First-principles data

- wurtzite indium mononitride(11$\bar{2}$0) surface, film thickness 3.5 Å: DFT-PBEsol surface energy 1.2 J/m²
- rock-salt gallium mononitride [Fm$\bar{3}$m], Vac$_\text{N}^{×}$ defect, in the gallium-rich limit, using a cell of 32 atoms: MACE-MPA-0 (machine-learned potential) formation energy 2.4 eV